Formula; Case; Theory; Remark; Stable charge across the gap of In0.5Ga0.5As [e]
an O vacancy with added NH near the interface of Al2O3 on cation-terminated In0.5Ga0.5As(001); 0.1 Å into the In0.5Ga0.5As from interface 1, the upper cation-terminated (001) face of In0.5Ga0.5As against Al2O3; DFT-HSE06; "one site in one model; shallow levels aren't counted; includes a wider rearrangement of the stack"; 0.00
V_Ga close to the coherent In0.5Ga0.5As/InP(001) heterointerface, In0.5Ga0.5As strained to InP; 2.3 Å into the In0.5Ga0.5As from interface 1, at a site bonded to 4 As; DFT-HSE06; "one site in one model; shallow levels aren't counted; the defect moves or rebonds away from this site"; 1